DFT results

| formula | space group | system | theory | result |
|---|---|---|---|---|
| TaNb2CN2 | P-6m2 | Nb-site Zr (ZrNb) (next to 3 C and 3 N), 1/16 substitution | DFT (PBEsol) | density of electronic states g(E) within roughly 0.4 eV on either side of the Fermi level 0.344 states/eV per atom |
| Ti2In | I4/mmm | In-site Ag (AgIn), 1/9 substitution | DFT (r2SCAN) | unit-cell edge length a 3.279 angstrom; unit-cell parameter c 10.20 angstrom; average nearest-neighbor distance at the 14-coordinate dopant site 3.060 angstrom; volume change per atom -0.502 % |
| (100)-oriented LaBiTe surface | Pnma | 16.0 Å thick layer | DFT (r2SCAN) | surface energy γ 1.0 J/m^2 |
| Hf3Ta2NbN6 | P3m1 | - | DFT (PBEsol) | density of electronic states g(E) within roughly 0.4 eV on either side of the Fermi level 0.288 states/eV per atom |
| ordered Zn0.5Cd0.5As2 | F222 | - | SOGGA | atomic volume 22 Å³ per atom |
| wurtz-stannite Ag2CdSiS4 | - | Si-site Sb (SbSi), 1/4 substitution | AM05 | M_tot per cell 0.924 Bohr magnetons; highest spin magnetic moment among all atomic sites 0.148 Bohr magnetons |
| (110)-oriented Ba8Ca surface | I4/mmm | 9.0 Å thick layer | r²SCAN+SOC | work function φ 2.3 eV |
| Mg2Rh5GaB2 | P4/mbm | - | AM05 | density of electronic states g(E) within roughly 0.4 eV on either side of the Fermi level 0.291 states/eV per atom |
| (11-20)-oriented MgLa2MnO6 surface | R-3 | 5.5 Å thick layer | r²SCAN+rVV10 | E_vac − E_VBM 5.8 eV |
| HfMoSi4 | P4/mmm | neutral Mo vacancy defect (VMo), 24-atom supercell | hybrid DFT (HSE06) | density of electronic states g(E) within roughly 0.4 eV on either side of the Fermi level 0.284 states/eV per atom |
| LiCdI3 | C2/m | - | PET-MAD-S 1.6+D3(BJ) (machine-learned potential) | bulk elastic modulus 12 GPa |
| GeBiTe3 | P-1 | Ge-site As (AsGe), 1/6 substitution | DFT (PBEsol) | ΔE_sub 0.1 eV |
| Ga7PAs2Sb4 | Imm2 | neutral antisite Sb on the As sublattice (SbAs) (site 1 of 2), 28-atom supercell | hybrid DFT (HSE06) | calculated maximum gap around the Fermi energy 0.927 eV; calculated E_gap (HOMO-LUMO) 0.927 eV |
| (11-20)-oriented BaHfAs2 surface | P6_3/mmc | 4.0 Å thick layer | DFT (r2SCAN) | CBM depth below vacuum 2.8 eV |
| ordered Hf0.25Ti0.75O2 | Immm | - | hybrid DFT (HSE06) | calculated maximum gap around the Fermi energy 3.574 eV; calculated E_gap (HOMO-LUMO) 3.574 eV |
| CaCu2P2 | P4/nmm | neutral Cu vacancy defect (VCu) (4-fold site), 30-atom supercell | vdW-DF | density of electronic states g(E) within roughly 0.4 eV on either side of the Fermi level 0.346 states/eV per atom |